Simulation summary

a collision-limit estimate on CCSD(T)//PBE0-D3(BJ) predicts that the gas-phase reaction BH3(PH3) → BH3 + PH3 (remark: not checked against measurements) has a log10 of the upper-bound first-order rate constant (s⁻¹) in the high-pressure limit at 200 °C of 7.4, a log10 of the upper-bound first-order rate constant (s⁻¹) in the high-pressure limit at 300 °C of 9.1 and a log10 of the upper-bound first-order rate constant (s⁻¹) in the high-pressure limit at 400 °C of 10.3. a collision-limit estimate on PBE0-D3(BJ) predicts that the gas-phase reaction Si(nBu)Cl3 → SiCl3 + nBu (remark: not checked against measurements) has a log10 of the upper-bound first-order rate constant (s⁻¹) in the high-pressure limit at 200 °C of -20.0, a log10 of the upper-bound first-order rate constant (s⁻¹) in the high-pressure limit at 300 °C of -12.9 and a log10 of the upper-bound first-order rate constant (s⁻¹) in the high-pressure limit at 400 °C of -7.9. a collision-limit estimate on ωB97M-V//PBE0-D3(BJ) predicts that the gas-phase reaction [GaEt]2 → 2 GaEt (remark: not checked against measurements; at the collision or kT/h limit) has a log10 of the upper-bound first-order rate constant (s⁻¹) in the high-pressure limit at 200 °C of 13.0, a log10 of the upper-bound first-order rate constant (s⁻¹) in the high-pressure limit at 300 °C of 13.1 and a log10 of the upper-bound first-order rate constant (s⁻¹) in the high-pressure limit at 400 °C of 13.1. a collision-limit estimate on r2SCAN-D4//PBE0-D3(BJ) predicts that the gas-phase reaction GaPh3 → GaPh2 + Ph (remark: not checked against measurements) has a log10 of the upper-bound first-order rate constant (s⁻¹) in the high-pressure limit at 200 °C of -16.9, a log10 of the upper-bound first-order rate constant (s⁻¹) in the high-pressure limit at 300 °C of -10.3 and a log10 of the upper-bound first-order rate constant (s⁻¹) in the high-pressure limit at 400 °C of -5.7.